Simulation summary

| Compound | Symmetry | Case | Functional | Remark | Result | lab value |
|---|---|---|---|---|---|---|
| Ag₂SnSe₃ | Imm2, No. 44 | - | PBEsol | without LO-TO splitting | top zone-centre optical mode 232 cm^-1 | - |
| TiFe₃CoAu | R3m, No. 160 | - | PBEsol | doubtful | formation energy from the elements -0.19 eV per atom | - |
| In₃PAsBi | Imm2, No. 44 | - | PBEsol | without LO-TO splitting | top zone-centre optical mode 277 cm^-1 | - |
| Rb2Ca2SbBi | P4mm | +1.5% uniaxial strain along [100] | PBEsol | doubtful | mean high-frequency relative permittivity 6.643; zero-frequency electronic refractive index (directional average) 2.577 | - |
| CuAu-ordered CuInS2 | P-4m2 | - | TPSSh | - | computed VBM–CBM gap 0.79 eV | CuInS2 (chalcopyrite, I-42d): band gap 1.5 eV (298 K) |
| HfSnSe₃Te | P3m1, No. 156 | - | r2SCAN+rVV10 | - | min. optical phonon freq. at Γ (imag. as negative) 20.86 cm^-1 | - |
| Al5AsSb4 | Imm2 | - | HSE06 | - | computed VBM–CBM gap 1.59 eV | - |
| Cu₈Ge | I4/mmm, No. 139 | - | vdW-DF-cx | - | formation energy from the elements -0.01 eV per atom | - |
| InAl₃P₃As | Pmm2, No. 25 | +1.5% isotropic strain within the (001) plane | r²SCAN | - | total energy per atom referenced to zero strain 3.705 meV atom⁻¹; avg. in-plane stress (+ = tension) 1.746 GPa | - |
| HfGe | Cmcm, No. 63 | - | LDA | doubtful | average band velocity magnitude at E_F 4.237 10⁵ m/s | - |
| Li₂Ga₂SeS₃ | C2, No. 5 | - | r²SCAN | - | mean high-frequency relative permittivity 4.769; zero-frequency electronic refractive index (directional average) 2.184 | - |
| Cd₃Zn₂STe₄ | Cm, No. 8 | -1.2% isotropic strain within the (010) plane | HSE06 | - | min. optical phonon freq. at Γ (imag. as negative) 34.37 cm^-1 | - |
| TiW₂NbC₂ | Pm, No. 6 | at the lattice parameters of TiTa₂NbC₂ | r²SCAN | - | DOS within ~0.2 eV of E_F 0.379 states/eV per atom; direction-averaged Drude plasma frequency 3.823 eV; ρ × λ (directional average) 16.73 10⁻¹⁶ Ω m² | - |
| HfZrGe₂O₈ | Cm, No. 8 | 20 GPa | r2SCANh+SOC | - | mean atomic volume 11.1 Å^3/atom | - |
| SnSe3 | P4/mmm | - | LDA | without LO-TO splitting | top zone-centre optical mode 181 cm^-1 | - |
| Zn₂SeS | P-4m2, No. 115 | - | HSE06 | doubtful: it includes the strain energy of another functional's geometry | alloy formation enthalpy from the F-43m parent compounds ZnS and ZnSe 9.287 meV atom⁻¹ | - |